Calculated properties

According to HISS, near-interfacial V_O defect with one F atom added, a-HfO$_2$ on a-In$_3$GaZn$_2$O$_8$ (depth in a-In$_3$GaZn$_2$O$_8$ = 1.2 Å, relative to interface 1) (remark: one site in one model; shallow levels aren't counted) has a Fermi-level-independent charge state in the band gap of amorphous In$_3$GaZn$_2$O$_8$ of 1 e.